Computed values

When a (110) film of ScZr4N5 (about 10 Å thick ({210} on the underlying cubic axes)) is calculated with HSE06 hybrid DFT, the density of states within about 0.2 eV of the Fermi level is 0.274 states/eV per atom. When a (001)-oriented YNiAu surface [P2_1/c] (10.3 Å film) is calculated with DFT (PBEsol), the density of states within about 0.2 eV of the Fermi level is 0.677 states/eV per atom.